InAlPSb in Pmc2_1, No. 26 | DFT-r2SCAN | lattice constant a 4.194 Å | lattice constant b 7.368 Å | lattice constant c 7.028 Å
In8Al4P6Sb5As in Cm | PET-OMat-S (machine-learned potential) | energy of mixing from In4Al2P3As3 and In4Al2P3Sb3 in the P3m1 structure 3.220 meV/atom
ZrNi5Al4 in P4/mmm, No. 123, neutral zirconium vacancy (V_Zr), 40-atom simulation cell | DFT-r2SCAN | density of states within about 0.4 eV of the Fermi level 0.510 states/eV per atom
SrCuTaS4 in P21/m, (100) surface, 11.1 Å film | DFT-r2SCAN (remark: doubtful: the gap is so narrow that the bands may be crossed or inverted) | calculated band gap 0.1 eV
Hg6SeTe5 in Pm, No. 6, neutral hydrogen in an interstitial position (H_i), 24-atom simulation cell | DFT-HSE06 | calculated gap between filled and empty levels 0.000 eV
B2 CoFe in Pm-3m | BEEF-vdW | density of states within about 0.4 eV of the Fermi level 0.845 states/eV per atom | spin polarisation near the Fermi level -66.48 % | largest spin moment on one atom 2.788 μB [lab value: ordered moment 2.9 μB (for Fe, ordered alloy, neutron diffraction and magnetometer)]
InSnSb in P3m1, No. 156 | SevenNet-l3i5 (machine-learned potential) | bulk modulus 29 GPa
Hf2V2C3N in Pmmm, No. 47 | vdW-DF-cx | density of states within about 0.4 eV of the Fermi level 0.541 states/eV per atom
calcium ruthenium trioxide (001) in Pnma, No. 62, 10.6 Å slab | DFT-HSE06 (remark: doubtful: the result may have an error that comes from the set-up or the analysis) | largest spin moment on one atom 1.311 μB
Y3AsP2O12 in C222 | DFT (LDA) (remark: doubtful: it includes the strain energy of another functional's geometry) | formation energy -2.9 eV/atom
VSiGe in P3_112, No. 151 | RPA@r²SCAN | energy of mixing from VSi2 and VGe2 in the P6422 structure 28.42 meV/atom
cadmium diarsenide in I4_122, No. 98, magnesium replacing cadmium (Mg_Cd), 1 of 8 replaced | MACE-MPA-0 (machine-learned potential) | substitution energy -0.6 eV
VOCl in Pmmn, sheet, 1 layer | rev-vdW-DF2 | density of states within about 0.2 eV of the Fermi level 0.788 states/eV per atom | spin polarisation near the Fermi level 100 % | largest spin moment on one atom 1.872 μB
VIr2TeSe5 in Cm, No. 8 | SevenNet-0 (machine-learned potential) | bulk modulus 62 GPa
K2NbRuO6 in Fm-3m | DFT-HSE06 | density of states within about 0.4 eV of the Fermi level 0.407 states/eV per atom
Zr3Mo3N4 in R32, No. 155, neutral hydrogen in an interstitial position (H_i), 40-atom simulation cell | MS-PBEl | density of states within about 0.4 eV of the Fermi level 0.487 states/eV per atom
Sr2IrZn in R3m, No. 160, neutral iridium-on-zinc antisite defect (Ir_Zn), 28-atom simulation cell | DFT-PBEsol | density of states within about 0.4 eV of the Fermi level 0.629 states/eV per atom
Zr3TaN in Pm-3m, No. 221 | HSEsol | calculated band gap 0.0 eV
β1-K2ThF6 | DFT-HSE06 | calculated widest gap near the Fermi level 8.918 eV | calculated gap between filled and empty levels 8.918 eV
MgV4S8 (001) in F-43m, No. 216, 9.7 Å slab | DFT-r2SCAN | electron affinity 5.5 eV
Ti2VSi2Ge (010) in Cmmm, No. 65, 6.4 Å slab | DFT-r2SCAN (remark: doubtful) | work function 3.7 eV
NbNiCuAl in F-43m, (110) surface, 8.5 Å film | SevenNet-0 (machine-learned potential) | surface energy 1.3 J/m2
Ge5Si5C2 in P3m1, No. 156, neutral silicon vacancy (V_Si) (next to 4 Si), 36-atom cell, chemical potentials of the pure elements | MACE-MPA-0 (machine-learned potential) | formation energy 1.3 eV
IrIn5 in Pmma | DFT-r2SCAN | lattice constant a 8.877 Å | lattice constant b 4.157 Å | lattice constant c 7.422 Å
Pt3CuAl6 (11-20) in P3m1, No. 156, 8.4 Å slab | optB88-vdW (remark: doubtful) | density of states within about 0.2 eV of the Fermi level 0.372 states/eV per atom
CaPd2Sn, (100) film, about 8 Å thick (on the ordered crystal's own axes) | DFT-PBEsol | work function 3.4 eV
HgPb2Br4 (001) in C2/m, No. 12, 21.7 Å slab | DFT (LDA) (remark: doubtful: it includes the strain energy of another functional's geometry) | surface energy 0.2 J/m2
HfTiNi2 in P2_1/m, No. 11 | DFT-HSE06 (remark: doubtful: it includes the strain energy of another functional's geometry) | formation energy -0.4 eV/atom
Y5SbBi4 (100) in Immm, No. 71, 6.6 Å slab | DFT-r2SCAN | work function 3.9 eV
Zr2CrZn (110) in P4/mmm, No. 123, 11.5 Å slab | r²SCAN+rVV10 | work function 4.3 eV
MoPd12Sn3 in P4/mmm, Pb substituting for Sn (site 1 of 2), 1 in 6 | PET-OMat-S (machine-learned potential) | substitution energy 1.0 eV
YMn2Si2 in I4/mmm, (100) surface, 5.8 Å film | HSE12 (remark: doubtful: it includes the strain energy of another functional's geometry) | surface energy 1.7 J/m2